[HSE03] zinc blende CoN: theoretical bandgap energy = 0.00 eV
[r2SCAN] YMg2Ge2 [I4/mmm, no. 139]: theoretical bandgap energy = 0.00 eV
[M06-HF] ZnSnSSe [P3m1, no. 156]: theoretical bandgap energy = 5.73 eV
[HISS] CoFeSc4 [I422, no. 97]: theoretical bandgap energy = 0.00 eV
[HSE06] cubic GaN: theoretical bandgap energy = 3.06 eV; vs experiment: band gap 3.3 eV (zincblende, 0 K, direct)
[HSE06] Ti4CO2N [P4/mmm, no. 123], (1,1) superlattice: theoretical bandgap energy = 0.00 eV
[HSE06] Zn2C [Fm-3m]: theoretical bandgap energy = 0.74 eV
[PBEsol+DMFT] Fe2MnGe [P4/mmm, no. 123]: theoretical bandgap energy = 0.00 eV
[HSE06+D3] Ga2TeS [P63mc]: theoretical bandgap energy = 1.45 eV
[PBEsol+DMFT] Cr2As [Fm-3m, no. 225] (remark: not the ground state): theoretical bandgap energy = 0.00 eV
[r2SCAN] Sr2AgMg [P21/m]: theoretical bandgap energy = 0.00 eV
[PBEsol] Ga2Te3 [I4_1md, no. 109]: theoretical bandgap energy = 0.85 eV; vs experiment: Ga2Te3 (defect zincblende, F-43m): band gap 1.35 eV